DFT results

Re₃S₄Cl in P1̄, free-standing 2D crystal, 1L
functional: HSE06@PBE
theoretical smallest direct gap: 2.261 eV

Ti₂HfN₃ in P2/m
functional: PBE
lattice constant a: 5.349 Å
lattice constant b: 3.091 Å
lattice constant c: 7.550 Å

ZrTiO₄ (zirconium titanate), slab model of the (100) surface, approx. thickness 8 Å, Se instead of the outermost O
functional: HSE06
ionization energy: 7.79 eV

Zr₃Cl₂F₄, free-standing 2D crystal
functional: PBEsol
ionization energy: 4.18 eV

CoCr (1 1 0) in P4/mmm, 5.2 Å slab
functional: PBE
remark: doubtful: it includes the strain energy of another functional's geometry
surface energy: 3.29 J/m2

PtTaSe₄ in P3̄m1, neutral Ta self-interstitial, 24-site supercell, all Δμ = 0 relative to the elemental phases
functional: optB88-vdW
remark: doubtful: it includes the strain energy of another functional's geometry
formation energy: 0.61 eV

Zn₂AsBr in R3m, free-standing 2D crystal, 3-layer
functional: PBE+D3(BJ)
cleavage energy: 0.32 J/m2

WNbS₄, neutral S vacancy (next to 2 Nb and 1 W) in a sheet, 36 atoms/cell
functional: PBEsol
density of states within about 0.4 eV of the Fermi level: 0.445 states/eV per atom